Crystal, Symmetry, Functional, Result
trigonal Zr6CO, P-31c, r2SCAN, "ħω_p (intraband, unscreened) 2.07 eV; minimum unscreened ħω_p over polarizations 1.96 eV; lowest volume plasmon energy E_p 10.22 eV; absorptance averaged over the solar spectrum in the opaque limit 46 %; visible light transmission (VLT) through a 10 nm film 22 %; width of the photon-energy range with hyperbolic dispersion 0.00 eV"
monoclinic Zr8Te2S, C2/m, r2SCAN, "ħω_p (intraband, unscreened) 2.42 eV; minimum unscreened ħω_p over polarizations 1.92 eV; lowest volume plasmon energy E_p 17.90 eV; absorptance averaged over the solar spectrum in the opaque limit 43 %; visible light transmission (VLT) through a 10 nm film 23 %; width of the photon-energy range with hyperbolic dispersion 0.00 eV"
Mg3Cu8Zn, R3m, r2SCAN, "ħω_p (intraband, unscreened) 6.74 eV; minimum unscreened ħω_p over polarizations 6.63 eV; lowest volume plasmon energy E_p 11.16 eV; quasi-static Q_LSPR (−ε_1/ε_2) at 633 nm 1.3; absorptance averaged over the solar spectrum in the opaque limit 18 %; visible light transmission (VLT) through a 10 nm film 36 %"
orthorhombic BaNiZn, Pnma, r2SCAN, "ħω_p (intraband, unscreened) 2.46 eV; minimum unscreened ħω_p over polarizations 1.82 eV; lowest volume plasmon energy E_p 6.93 eV; quasi-static Q_LSPR (−ε_1/ε_2) at 633 nm 0.30; absorptance averaged over the solar spectrum in the opaque limit 45 %; visible light transmission (VLT) through a 10 nm film 38 %"
monoclinic Pd8AuP2, C2/m, r2SCAN, "ħω_p (intraband, unscreened) 4.02 eV; minimum unscreened ħω_p over polarizations 3.70 eV; quasi-static Q_LSPR (−ε_1/ε_2) at 633 nm 0.23; absorptance averaged over the solar spectrum in the opaque limit 39 %; visible light transmission (VLT) through a 10 nm film 27 %; width of the photon-energy range with hyperbolic dispersion 0.00 eV"
hexagonal ZrIrIn, P-62m, r2SCAN, "ħω_p (intraband, unscreened) 1.88 eV; minimum unscreened ħω_p over polarizations 1.79 eV; lowest volume plasmon energy E_p 14.92 eV; absorptance averaged over the solar spectrum in the opaque limit 49 %; visible light transmission (VLT) through a 10 nm film 17 %; width of the photon-energy range with hyperbolic dispersion 0.00 eV"
Ti4VAu3, P4/mmm, r2SCAN, "ħω_p (intraband, unscreened) 3.88 eV; minimum unscreened ħω_p over polarizations 2.35 eV; lowest volume plasmon energy E_p 11.89 eV; quasi-static Q_LSPR (−ε_1/ε_2) at 633 nm 0.13; absorptance averaged over the solar spectrum in the opaque limit 40 %; visible light transmission (VLT) through a 10 nm film 27 %"
monoclinic Au3InGaSn, P21/m, r2SCAN, "ħω_p (intraband, unscreened) 6.43 eV; minimum unscreened ħω_p over polarizations 6.08 eV; lowest volume plasmon energy E_p 11.16 eV; quasi-static Q_LSPR (−ε_1/ε_2) at 633 nm 1.2; absorptance averaged over the solar spectrum in the opaque limit 19 %; visible light transmission (VLT) through a 10 nm film 17 %"
monoclinic ZrTa2Nb6, C2/m, r2SCAN, "ħω_p (intraband, unscreened) 5.35 eV; minimum unscreened ħω_p over polarizations 5.27 eV; lowest volume plasmon energy E_p 10.16 eV; quasi-static Q_LSPR (−ε_1/ε_2) at 633 nm 0.36; absorptance averaged over the solar spectrum in the opaque limit 31 %; visible light transmission (VLT) through a 10 nm film 28 %"
tetragonal Ag9Zn2In, P4/mmm, r2SCAN, "ħω_p (intraband, unscreened) 7.82 eV; minimum unscreened ħω_p over polarizations 7.37 eV; quasi-static Q_LSPR (−ε_1/ε_2) at 633 nm 2.2; absorptance averaged over the solar spectrum in the opaque limit 14 %; visible light transmission (VLT) through a 10 nm film 38 %; width of the photon-energy range with hyperbolic dispersion 0.00 eV"
Zr5InSn3, P63/mcm, r2SCAN, "ħω_p (intraband, unscreened) 2.66 eV; minimum unscreened ħω_p over polarizations 1.94 eV; lowest volume plasmon energy E_p 15.71 eV; absorptance averaged over the solar spectrum in the opaque limit 48 %; visible light transmission (VLT) through a 10 nm film 26 %; width of the photon-energy range with hyperbolic dispersion 0.00 eV"
hexagonal Ti3Cu4Si2, P-62m, r2SCAN, "ħω_p (intraband, unscreened) 1.99 eV; minimum unscreened ħω_p over polarizations 1.91 eV; lowest volume plasmon energy E_p 16.69 eV; quasi-static Q_LSPR (−ε_1/ε_2) at 633 nm 0.02; absorptance averaged over the solar spectrum in the opaque limit 44 %; visible light transmission (VLT) through a 10 nm film 21 %"
CaAu8Bi3, R3m, r2SCAN, "ħω_p (intraband, unscreened) 2.51 eV; minimum unscreened ħω_p over polarizations 2.44 eV; lowest volume plasmon energy E_p 11.29 eV; quasi-static Q_LSPR (−ε_1/ε_2) at 633 nm 0.07; absorptance averaged over the solar spectrum in the opaque limit 40 %; visible light transmission (VLT) through a 10 nm film 17 %"
tetragonal Ti2Pd9Bi, P4/mmm, r2SCAN, "ħω_p (intraband, unscreened) 2.48 eV; minimum unscreened ħω_p over polarizations 1.74 eV; absorptance averaged over the solar spectrum in the opaque limit 37 %; visible light transmission (VLT) through a 10 nm film 11 %; width of the photon-energy range with hyperbolic dispersion 0.00 eV; mean imaginary dielectric constant ε₂ due to interband transitions at wavelengths of 800 to 2500 nm 47"
tetragonal Ti2CoIr2AuAl2, P-4m2, r2SCAN, "ħω_p (intraband, unscreened) 3.47 eV; minimum unscreened ħω_p over polarizations 3.38 eV; lowest volume plasmon energy E_p 18.51 eV; absorptance averaged over the solar spectrum in the opaque limit 51 %; visible light transmission (VLT) through a 10 nm film 27 %; width of the photon-energy range with hyperbolic dispersion 0.00 eV"
Pd3AuTe8, C2/m, r2SCAN+rVV10, "ħω_p (intraband, unscreened) 5.15 eV; minimum unscreened ħω_p over polarizations 4.90 eV; lowest volume plasmon energy E_p 17.79 eV; quasi-static Q_LSPR (−ε_1/ε_2) at 633 nm 1.4; absorptance averaged over the solar spectrum in the opaque limit 22 %; visible light transmission (VLT) through a 10 nm film 22 %"
orthorhombic Mg2Pd5Si, Pbam, r2SCAN, "ħω_p (intraband, unscreened) 3.53 eV; quasi-static Q_LSPR (−ε_1/ε_2) at 633 nm 0.58; absorptance averaged over the solar spectrum in the opaque limit 36 %; visible light transmission (VLT) through a 10 nm film 25 %; width of the photon-energy range with hyperbolic dispersion 0.00 eV; mean imaginary dielectric constant ε₂ due to interband transitions at wavelengths of 800 to 2500 nm 45"
tetragonal Ni2RuRh5, I4/mmm, r2SCAN, "ħω_p (intraband, unscreened) 7.05 eV; lowest volume plasmon energy E_p 8.86 eV; quasi-static Q_LSPR (−ε_1/ε_2) at 633 nm 0.81; absorptance averaged over the solar spectrum in the opaque limit 21 %; visible light transmission (VLT) through a 10 nm film 11 %; width of the photon-energy range with hyperbolic dispersion 0.00 eV"
Y3In5, Cmcm, r2SCAN, "ħω_p (intraband, unscreened) 3.24 eV; minimum unscreened ħω_p over polarizations 2.79 eV; lowest volume plasmon energy E_p 12.44 eV; quasi-static Q_LSPR (−ε_1/ε_2) at 633 nm 0.12; absorptance averaged over the solar spectrum in the opaque limit 41 %; visible light transmission (VLT) through a 10 nm film 25 %"
rhombohedral SrPd4CuSb2, R-3m, r2SCAN, "ħω_p (intraband, unscreened) 4.67 eV; minimum unscreened ħω_p over polarizations 2.47 eV; lowest volume plasmon energy E_p 12.16 eV; absorptance averaged over the solar spectrum in the opaque limit 41 %; visible light transmission (VLT) through a 10 nm film 30 %; width of the photon-energy range with hyperbolic dispersion 0.06 eV"
FeB-type MnB, Pnma, r2SCAN, "ħω_p (intraband, unscreened) 2.79 eV; absorptance averaged over the solar spectrum in the opaque limit 42 %; visible light transmission (VLT) through a 10 nm film 19 %; width of the photon-energy range with hyperbolic dispersion 0.00 eV; mean imaginary dielectric constant ε₂ due to interband transitions at wavelengths of 800 to 2500 nm 39"
orthorhombic Ca2PdPtSn4, Amm2, r2SCAN, "ħω_p (intraband, unscreened) 4.74 eV; minimum unscreened ħω_p over polarizations 4.50 eV; lowest volume plasmon energy E_p 13.30 eV; absorptance averaged over the solar spectrum in the opaque limit 44 %; visible light transmission (VLT) through a 10 nm film 25 %; width of the photon-energy range with hyperbolic dispersion 0.00 eV"
orthorhombic NbMo2, Fmmm, r2SCAN, "ħω_p (intraband, unscreened) 7.87 eV; minimum unscreened ħω_p over polarizations 7.61 eV; lowest volume plasmon energy E_p 11.12 eV; quasi-static Q_LSPR (−ε_1/ε_2) at 633 nm 0.12; absorptance averaged over the solar spectrum in the opaque limit 32 %; visible light transmission (VLT) through a 10 nm film 14 %"
tetragonal MgPd12Al3, P4/mmm, r2SCAN, "ħω_p (intraband, unscreened) 4.85 eV; minimum unscreened ħω_p over polarizations 4.38 eV; quasi-static Q_LSPR (−ε_1/ε_2) at 633 nm 0.09; absorptance averaged over the solar spectrum in the opaque limit 35 %; visible light transmission (VLT) through a 10 nm film 18 %; width of the photon-energy range with hyperbolic dispersion 0.00 eV"